Computed values

initially bare Si(100), with buckled dimers (p(2×2)), then modified (added HBr: 6.8 per nm²), recoil ejection of H from the surface, kick along the outward normal to the H atom, which has 1 H-Si bond to the surface and lies 1.61 Å below the highest atom, 1.18 nm² cell at 0 K, one trajectory after a recoil of 4.032 eV / r²SCAN molecular dynamics / m(H) within the atomic spheres at t = 1.96 fs 0.00 μB / m(H) within the atomic spheres at t = 4.07 fs 0.00 μB / m(H) within the atomic spheres at t = 6.18 fs 0.00 μB / m(H) within the atomic spheres at t = 9.93 fs 0.30 μB / m(H) within the atomic spheres at t = 16.17 fs 0.35 μB / m(H) within the atomic spheres at t = 24.35 fs 0.37 μB
cobalt metal (space group Fm$\bar{3}$m), adsorbed O* on the (111) facet, unreconstructed, with the B step (close-packed, with a triangular microfacet), on the vicinal (332) surface with terraces 11.3 Å wide, one O per 7.3 Å of step, with O at the step, in an fcc hollow, bonded to 2 Co of the step's edge and 1 Co of the terrace / r²SCAN+rVV10 on rescaled PBEsol geometries (remark: not checked against measurements; a single point with large forces left, so relaxing it would change the energy) / energy relative to the most stable terrace site -0.37 eV
SiO$_{2}$(101) (α-cristobalite, OSiMe3: 2.4 nm⁻², OH: 2.4 nm⁻²), C atom (in a molecule with no bond to the surface; bonded to N and 3 C; one of 2 alike) of intact adsorbed Mo(NtBu)2(NMe2)2, coverage 0.61 per nm² / r²SCAN ΔSCF on r²SCAN+rVV10 geometries (remark: its lab check passed, but had no case like this; one of several forms of this termination) / C 1s core ionization energy (relative to the vacuum level of the surface with no adsorbate, calibrated using one experimental peak) 290.30 eV
OOH* on Ir(111) bearing 2.5 pre-adsorbed N,N′-dimethylacetamidinate (Me-amd) ligands per nm², 1.61 nm² cell, Me-amd: N,N'-dimethylacetamidinate / rev-vdW-DF2 (remark: this method missed its lab check on clean surfaces; an adsorbed state may be short-lived) / formation energy with H$_{2}$O(g) and H$_{2}$(g) as reference states 2.93 eV
ZrSSe-on-ZrS$_{2}$ heterobilayer at a fractional upper-layer shift of 5/12 of the long unit-cell diagonal from the AbC CaB registry, ZrSSe ordered S-Zr-Se bottom to top, sites lettered from the bottom, anions in capitals, strained to a common lattice, AbC AbC is at 1/3 / r²SCAN+rVV10 (remark: not checked against measurements) / bilayer energy minus that of the AbC AbC stacking sequence 10.95 meV per unit cell / interlayer spacing d (between the facing atomic planes) 3.069 angstrom / Δφ (electrostatic potential in vacuum, above minus below) -48.6 mV
amorphous In-Zn oxide (In:Zn = 2:1), In atom (bonded to 5 O; 3.01 Å from the defect) at interstitial H (charge -1; as a hydroxyl; nearest metals Zn at 2.5 Å, Zn at 2.7 Å, In at 2.7 Å, In at 3.0 Å and In at 3.0 Å) / DFT (r2SCAN) (remark: such values missed their lab check, which had only other elements; a learned potential made the glass; the structure isn't a minimum in HSE06; it may ionize in a larger cell; metals trap two of the electrons, and in HSE06 such forms are almost never as stable as charge +1; includes a lasting rearrangement of the glass; the sign means little, as η is near 1) / ¹¹⁵In quadrupole coupling C_Q (eQV_zz/h) 165 MHz / η (EFG) 0.99
wurtzite AlN (space group P63mc), Li on Al's site next to Zn on Al's site, charge -1, spin 1, about Cs symmetry, nucleus: Li with 4 N at 1.92 to 2.23 Å, part of the defect, 2.23 Å from the atom with the most spin / PBEsol on HSE06 geometries / a$_{iso}$(⁷Li) -5.84 MHz / ⁷Li dipolar hyperfine coupling T (A∥ = a$_{iso}$ + 2T) -1.19 MHz / e²qQ/h for ⁷Li 0.29 MHz / atomic spin population (Voronoi partitioning) 0.056 electrons
Ta(CH$_{3}$)$_{2}$(NH) adsorbate on an ε-TaN(10$\bar{1}$1) slab with N termination / rev-vdW-DF2 / C-H bond length of the adsorbed species 1.15 angstrom / Ta-N bond length of the adsorbed species 2.02 angstrom
gaseous GaCl(NEtMe), name: chloro(ethylmethylamido)gallium / binary-encounter-Bethe (BEB) theory on G0W0 levels//ωB97X-D3(BJ) (remark: this method missed its lab check) / peak electron-impact TICS 17.9 Å²
unsupported (001) nanosheet comprising 4 cationic layers of orthorhombic Pbcn-Hf$_{0.5}$Zr$_{0.5}$O$_{2}$, indexed on a 5.0 × 5.7 × 5.2 Å cell, Hf and Zr in alternate planes, bare / PBEsol on r²SCAN+rVV10 geometries (remark: not checked against measurements; it may have no barrier to the lower form; only metastable) / surface energy per unit area (mean of both faces) 1.58 J/m^2 / energy measured from that of the bulk P21/c monoclinic structure 842.0 meV per cation / magnitude of the vacuum-level step across the film 0.00 eV
SiH$_{4}$ on the Ni/Si-terminated (111) surface of NiSi at an initial CH$_{2}$CHCH$_{2}$ coverage of 1.7 nm⁻², 1.16 nm² cell / optB88-vdW//rev-vdW-DF2 (remark: the same calculation in rev-vdW-DF2 missed its lab check on clean surfaces; it may split as it lands) / adsorption energy E$_{ads}$ (negative = bound) -0.21 eV
amorphous In-Zn oxide (In:Zn = 5:1), O atom (neighbours In at 2.08 Å (which has 5 O), In at 2.09 Å (5 O), Zn at 2.18 Å (5 O), In at 2.38 Å (5 O); 1.88 Å from the defect) at an O vacancy (charge +2; the missing O was bonded to 2 In and 1 Zn; nearest metals Zn at 2.3 Å, In at 2.3 Å, In at 2.5 Å, Zn at 3.0 Å and Zn at 3.1 Å) / LAK ΔSCF on r²SCAN geometries (remark: not checked against measurements; a learned potential made the glass; without the cell's charged background, about 0.2 eV higher per unit of positive charge) / ΔBE(O 1s) relative to the O mean in the defect-free film 0.64 eV
CdTe (space group F-43m) doped with 9.0×10²⁰ cm⁻³ Cu occupying 6.25% of the Cd sublattice, periodic array of neutral dopants, at the undoped r2SCAN+rVV10 lattice, no spin-orbit coupling / HSE06 on r²SCAN geometries (remark: this method missed its lab check) / doping-induced increase in optical bandgap 0.141 eV / hole optical effective mass 0.625 mₑ / Drude plasma frequency 1.41 eV
bare Al(100) surface, one impact of a neutral 50 eV Ar atom, incident along the normal, aimed at a point 0.1 Å from the highest Al atom, on a line that passes 0.10 Å from Al at the top and 1.90 Å from Al 2.1 Å below the top, slab at 0 K, depths below the host's highest atom, negative above it / r²SCAN molecular dynamics (remark: one trajectory, not a mean) / potential energy gained by the system at time 296.1 fs 5.81 eV
a-In–Ga–Zn–O with cation ratio In:Ga:Zn = 2:1:3, O atom (bonded to 2 In, 1 Ga and 1 Zn; 2.84 Å from the defect) at an O vacancy holding one H (charge -1; as H on metal; the missing O was bonded to 3 In; nearest metals In at 2.1 Å, In at 2.6 Å, In at 2.6 Å, Ga at 2.6 Å and Ga at 3.1 Å) / HSE06 on r²SCAN geometries (remark: such values missed their lab check; a learned potential made the glass; the structure isn't a minimum in HSE06; it may ionize in a larger cell; metals trap two of the electrons, and in HSE06 such forms are almost never as stable as charge +1; the sign means little, as η is near 1) / ¹⁷O quadrupolar coupling constant C_Q 1.31 MHz
bare GeO$_{2}$(110) in the rutile structure, ordered monolayer of the thiol C4H10S (R-SH → RS* + H*, R = butyl, H* on a surface anion) / BEEF-vdW on rev-vdW-DF2 geometries (remark: not checked against measurements; sensitive to the slab's thickness; a small difference, which magnifies errors) / differential reaction energy per molecule from 2.80 to 3.74 molecules/nm² (negative = favorable) 0.1 eV